Computed values

a-InGaZnO4 (cooling rate 3 K/ps), O atom (bonded to 2 Ga and 1 Zn; 3.11 Å from the defect) at an O vacancy holding one H (charge -1; as H on metal; the missing O was bonded to 1 In, 1 Ga and 1 Zn; nearest metals Ga at 1.6 Å, In at 1.9 Å, Zn at 1.9 Å, Ga at 3.2 Å and In at 3.5 Å) by HSE06 on r²SCAN geometries (remark: such values missed their lab check; a learned potential made the glass; metals trap two of the electrons, and in HSE06 such forms are almost never as stable as charge +1; includes a lasting rearrangement of the glass; the sign means little, as η is near 1) -> NQCC C_Q for ¹⁷O -5.19 MHz
a-In-Ga-O (cation ratio In:Ga = 1:1), O atom (bonded to 2 In and 1 Ga; 3.04 Å from the defect) at an O vacancy holding one H (charge +1; as H on metal; the missing O was bonded to 1 In and 2 Ga; nearest metals Ga at 1.6 Å, In at 2.1 Å, Ga at 2.1 Å, In at 3.5 Å and Ga at 3.7 Å) by r2SCAN meta-GGA (remark: such values missed their lab check; a learned potential made the glass) -> NQCC C_Q for ¹⁷O 2.81 MHz, EFG tensor asymmetry 0.61
a-In-Zn-O (cation ratio In:Zn = 1:5), O atom (bonded to 1 In and 3 Zn; 2.96 Å from the defect) at an O vacancy holding one H (charge -1; as H on metal; the missing O was bonded to 2 In and 2 Zn; nearest metals Zn at 1.8 Å, Zn at 2.0 Å, In at 2.3 Å, In at 2.7 Å and Zn at 3.4 Å) by LAK on r²SCAN geometries (remark: such values missed their lab check; a learned potential made the glass; it may ionize in a larger cell; metals trap two of the electrons, and in HSE06 such forms are almost never as stable as charge +1) -> NQCC C_Q for ¹⁷O -2.93 MHz
a-In-Zn-O (cation ratio In:Zn = 5:1), O atom (bonded to 3 In and 1 Zn; 2.63 Å from the defect) at an O vacancy with one H 3.4 Å away (charge -1; as H on metal; the missing O was bonded to 3 In and 1 Zn; the metals nearest to the vacant site are In at 1.7 Å, In at 2.0 Å, In at 2.4 Å, In at 2.5 Å and Zn at 3.7 Å) by HSE06 on r²SCAN geometries (remark: such values missed their lab check; a learned potential made the glass; the structure isn't a minimum in HSE06; it may ionize in a larger cell; metals trap two of the electrons, and in HSE06 such forms are almost never as stable as charge +1) -> NQCC C_Q for ¹⁷O 2.96 MHz
a-Ga-Zn-O (cation ratio Ga:Zn = 2:1), O atom (bonded to 1 Ga and 2 Zn; 2.86 Å from the defect) at an O vacancy holding one H (charge +1; as H on metal; the missing O was bonded to 3 Ga; nearest metals Ga at 1.6 Å, Ga at 2.7 Å, Ga at 3.2 Å, Ga at 3.4 Å and Zn at 3.4 Å) by HSE06 on r²SCAN geometries (remark: such values missed their lab check; a learned potential made the glass; the sign means little, as η is near 1) -> NQCC C_Q for ¹⁷O 4.93 MHz
amorphous Ga-Zn oxide (Ga:Zn = 5:1), O atom (bonded to 2 Ga and 1 Zn; 3.08 Å from the defect) at an O vacancy holding one H (charge +1; as H on metal; the missing O was bonded to 3 Ga; nearest metals Ga at 1.7 Å, Ga at 2.3 Å, Ga at 2.5 Å, Ga at 2.9 Å and Ga at 3.3 Å) by HSE06 on r²SCAN geometries (remark: such values missed their lab check; a learned potential made the glass) -> NQCC C_Q for ¹⁷O 6.20 MHz
a-In-Ga-O (cation ratio In:Ga = 2:1), O atom (bonded to 3 In; 2.48 Å from the defect) at interstitial H (charge -1; as H on metal; nearest metals In at 1.8 Å, In at 1.9 Å, In at 2.9 Å, In at 3.0 Å and Ga at 3.7 Å) by LAK on r²SCAN geometries (remark: such values missed their lab check; a learned potential made the glass; usually not the lowest form at this charge) -> NQCC C_Q for ¹⁷O 4.33 MHz
a-Ga-Zn-O (cation ratio Ga:Zn = 1:2), O atom (bonded to 4 Zn at 1.93 to 2.07 Å), quenched, defect-free, sample ID 4 by r2SCAN meta-GGA (remark: such values missed their lab check; a learned potential made the glass) -> NQCC C_Q for ¹⁷O -1.63 MHz, EFG tensor asymmetry 0.51
amorphous phase of In-Ga-Zn-O with 1:1:2 cation stoichiometry, O atom (bonded to 1 In, 1 Ga and 2 Zn; 3.30 Å from the defect) at an O vacancy (charge 0; the missing O was bonded to 1 Ga and 3 Zn; nearest metals Ga at 1.4 Å, Zn at 1.7 Å, Zn at 1.7 Å, Zn at 2.3 Å and Zn at 3.3 Å) by LAK on r²SCAN geometries (remark: such values missed their lab check; a learned potential made the glass) -> NQCC C_Q for ¹⁷O 2.79 MHz
a-Ga-Zn-O (cation ratio Ga:Zn = 1:5), O atom (bonded to 1 Ga and 2 Zn; 3.96 Å from the defect) at an O vacancy (charge +2; the missing O was bonded to 4 Zn; nearest metals Zn at 2.1 Å, Zn at 2.4 Å, Zn at 2.6 Å, Zn at 3.0 Å and Ga at 3.2 Å) by r2SCAN meta-GGA (remark: such values missed their lab check; a learned potential made the glass; includes a lasting rearrangement of the glass) -> NQCC C_Q for ¹⁷O 3.32 MHz, EFG tensor asymmetry 0.66
amorphous In-Ga-Zn oxide (In:Ga:Zn = 2:1:3), O atom (bonded to 2 In and 2 Zn; 3.46 Å from the defect) at an O vacancy (charge 0; the missing O was bonded to 2 In, 1 Ga and 1 Zn; nearest metals In at 1.7 Å, Zn at 1.9 Å, Ga at 2.1 Å, In at 2.7 Å and Zn at 3.7 Å) by HSE06 on r²SCAN geometries (remark: such values missed their lab check; a learned potential made the glass) -> NQCC C_Q for ¹⁷O 3.37 MHz
amorphous phase of In-Ga-Zn-O with 1:3:6 cation stoichiometry, O atom (bonded to 2 Ga and 1 Zn; 3.24 Å from the defect) at an O vacancy holding one H (charge +1; as H on metal; the missing O was bonded to 1 Ga and 3 Zn; nearest metals Zn at 1.6 Å, Ga at 2.3 Å, Zn at 2.5 Å, Ga at 3.0 Å and Zn at 3.2 Å) by LAK on r²SCAN geometries (remark: such values missed their lab check; a learned potential made the glass) -> NQCC C_Q for ¹⁷O 4.25 MHz